First-principles data

Compound	Symmetry	Case	Theory	Remark	Result
hexagonal hafnium scandium boride (HfSc2B6)	P6/mmm	-	r2SCAN	-	electronic density of states near the Fermi level (within about 0.2 eV) 0.211 states/eV per atom
L12 Ir3Ti	Pm-3m	at 5 GPa	r²SCAN+rVV10	-	electronic density of states near the Fermi level (within about 0.2 eV) 0.629 states/eV per atom; mean Fermi velocity ⟨v_F⟩ 5.001 10⁵ m/s
GeC	Iba2	-	SG4	-	electronic density of states near the Fermi level (within about 0.2 eV) 0.030 states/eV per atom
MoNi	P4/nmm	on the lattice of TaNi	HISS	-	electronic density of states near the Fermi level (within about 0.2 eV) 0.988 states/eV per atom; mean Fermi velocity ⟨v_F⟩ 3.082 10⁵ m/s
cubic MgPt6Cu intermetallic	Fm-3m	-	HSE06	doubtful	electronic density of states near the Fermi level (within about 0.2 eV) 0.686 states/eV per atom
Ti4CSb2P	P-3m1	-	r2SCAN	-	electronic density of states near the Fermi level (within about 0.2 eV) 0.642 states/eV per atom
rhombohedral Hf2CAl	R3m	-	vdW-DF3-opt1	-	electronic density of states near the Fermi level (within about 0.2 eV) 0.300 states/eV per atom; mean Fermi velocity ⟨v_F⟩ 5.210 10⁵ m/s
cubic MgScPdIn intermetallic	F-43m	-	r2SCAN	-	electronic density of states near the Fermi level (within about 0.2 eV) 0.490 states/eV per atom; mean Fermi velocity ⟨v_F⟩ 6.217 10⁵ m/s; Drude plasma energy ħω_p averaged over directions 5.408 eV; orientation-averaged ρλ product 11.38 10⁻¹⁶ Ω m²
orthorhombic NbRh5 intermetallic	Cmmm	biaxially strained by +1.2% in the (001) plane	PBEsol	-	electronic density of states near the Fermi level (within about 0.2 eV) 0.846 states/eV per atom; E_strain 5.683 meV per atom; mean in-plane stress (negative in compression) 5.168 GPa
MgSn2	C2/m	-	HISS	doubtful: the k-mesh, or the interpolation on it, may be too coarse	electronic density of states near the Fermi level (within about 0.2 eV) 0.400 states/eV per atom; mean Fermi velocity ⟨v_F⟩ 12.78 10⁵ m/s
YZrInAl	P4mm	-	WC	-	electronic density of states near the Fermi level (within about 0.2 eV) 0.816 states/eV per atom; mean Fermi velocity ⟨v_F⟩ 3.098 10⁵ m/s
tetragonal Pt5Au intermetallic	P4/mmm	biaxially strained by +1.2% in the (001) plane	HSE06	-	electronic density of states near the Fermi level (within about 0.2 eV) 1.033 states/eV per atom; E_strain 2.437 meV per atom; mean in-plane stress (negative in compression) 0.799 GPa
orthorhombic La2PtCu intermetallic	Amm2	biaxially strained by -2.4% in the (100) plane	mBEEF	-	electronic density of states near the Fermi level (within about 0.2 eV) 0.847 states/eV per atom; mean Fermi velocity ⟨v_F⟩ 4.005 10⁵ m/s
HfV3C4	Pmm2	-	v2-sregTM	-	electronic density of states near the Fermi level (within about 0.2 eV) 0.523 states/eV per atom
delta-AuSn	P63/mmc	-0.5% uniaxial strain along [11-20]	LDA	-	electronic density of states near the Fermi level (within about 0.2 eV) 0.327 states/eV per atom; mean Fermi velocity ⟨v_F⟩ 11.44 10⁵ m/s
hexagonal YSc2Al6 intermetallic	P6/mmm	-	HISS	-	electronic density of states near the Fermi level (within about 0.2 eV) 0.312 states/eV per atom
orthorhombic gold arsenide (AuAs)	Cmcm	fixed AuSb cell	r²SCAN+D4	-	electronic density of states near the Fermi level (within about 0.2 eV) 0.459 states/eV per atom; mean Fermi velocity ⟨v_F⟩ 5.898 10⁵ m/s
LuMo2Si2	I4/mmm	-	r2SCAN	-	electronic density of states near the Fermi level (within about 0.2 eV) 0.776 states/eV per atom
orthorhombic praseodymium indium selenide (PrInSe2)	Amm2	-	PBEsol	-	electronic density of states near the Fermi level (within about 0.2 eV) 1.972 states/eV per atom; mean Fermi velocity ⟨v_F⟩ 0.474 10⁵ m/s; spin polarisation of the electronic states near the Fermi level 94.71 %; max. atomic spin moment m_s 2.102 μ_B
monoclinic ZrHfS2Te2	Cm	biaxially strained by +1% in the (100) plane	rVV10	-	electronic density of states near the Fermi level (within about 0.2 eV) 0.108 states/eV per atom; E_strain 1.661 meV per atom; mean in-plane stress (negative in compression) 0.968 GPa
monoclinic RhAl3 intermetallic	C2/c	-	r2SCAN	-	electronic density of states near the Fermi level (within about 0.2 eV) 0.364 states/eV per atom
tetragonal tungsten germanide (WGe2)	I4/mmm	-	BEEF-vdW	-	electronic density of states near the Fermi level (within about 0.2 eV) 0.305 states/eV per atom; mean Fermi velocity ⟨v_F⟩ 4.465 10⁵ m/s
tetragonal ScTa2Al4 intermetallic	I4/mmm	-	HSE06	-	electronic density of states near the Fermi level (within about 0.2 eV) 0.272 states/eV per atom; G_H 93.31 GPa; VRH-averaged elastic modulus E 226.8 GPa; elastic stiffness constant C11 222.6 GPa; elastic stiffness constant C12 101.7 GPa; elastic stiffness constant C13 63.85 GPa
La2AsTe	P4/mmm	on the lattice of La2AsSe	r²SCAN+D3(BJ)	-	electronic density of states near the Fermi level (within about 0.2 eV) 0.354 states/eV per atom; mean Fermi velocity ⟨v_F⟩ 7.363 10⁵ m/s